DFT results

crystal	symmetry	method	result
orthorhombic ordered TiBr0.5Cl1.5	Pmn2_1	HSE	calculated band gap 2.59 eV
monoclinic Al1 Ba1 Sb1 Se4	P2_1/m	r2SCAN+rVV10	K0 22 GPa
rhombohedral BaCu4P10 (barium copper phosphide)	R3m	r²SCAN	ab-plane hole mass 0.40 m_0; hole mass parallel to the c-axis 0.74 m_0
TlFe(AsO4)2	I-4m2	r2SCAN+U	electron occupation of the 4s subshell per arsenic atom 0.5; As 4s-band center vs. VBM (occupied states) -8.32 eV; electron occupation of the 4p subshell per arsenic atom 1.2; As 4p-band center vs. VBM (occupied states) -4.39 eV; electron occupation of the 2p subshell per oxygen atom 5.0; O 2p-band center vs. VBM (occupied states) -2.26 eV
La2TiIr3P4	P-4m2	r²SCAN	heat of formation -1.21 eV per atom
tetragonal FeCuGe (iron copper germanide)	P4/nmm	r²SCAN	iron 3d density of states at the Fermi energy per eV per iron atom 0.69; copper 3d density of states at the Fermi energy per eV per copper atom 0.16; germanium 4s density of states at the Fermi energy per eV per germanium atom 0.053; germanium 4p density of states at the Fermi energy per eV per germanium atom 0.44
LiPbClF2	Cmcm	r²SCAN	hole effective mass along the a axis 1.1 m_0; hole mass parallel to the c-axis 5.2 m_0; effective hole mass parallel to b 22 m_0
monoclinic Ca2PdSi (calcium palladium silicide)	P2_1/m	r²SCAN	CIELAB lightness L* 75; CIELAB red-green coordinate a* 1; b* 12; C* value in CIELAB color space 12
Co2IrO6	P42/mnm	HSE	calculated band gap 1.11 eV
Mg2HfZr	P21/m	r²SCAN	imaginary part of the interband dielectric function at 0.5 eV 75; imaginary part of the interband dielectric function at 0.75 eV 36; imaginary part of the interband dielectric function at 1 eV 38; imaginary part of the interband dielectric function at 1.25 eV 37; imaginary part of the interband dielectric function at 1.5 eV 29; imaginary part of the interband dielectric function at 2 eV 28
Cs3Ag2VCl9	P-3m1	HSE	calculated band gap 0.00 eV
Ca2PbSi3O9	P-1	r2SCAN shifted to the HSE06 gap with spin–orbit coupling	E_onset (direct absorption, α = 1/μm) 5.43 eV; calculated absorption onset energy minus bandgap 0.00 eV; E_onset (direct absorption, α = 10/μm) 5.56 eV; optical absorption coefficient for vertical transitions at a wavelength of 589 nm 0.00 per μm; theoretical maximum power conversion efficiency of a 0.5 μm thick solar cell from direct absorption 0.0 %